Calculated properties

O₁₂V₅ (P2₁/c), element: V by PBEsol+U+V => average linear-response Hubbard U 7.41 eV, metal–ligand Hubbard ⟨V⟩ (LR) 1.89 eV, d character of the VBM (PBEsol+U+V) 8 %
CdHg₅Sm₃ (P6₃/mcm) by DFT-r2SCAN => formation enthalpy -0.53 eV atom⁻¹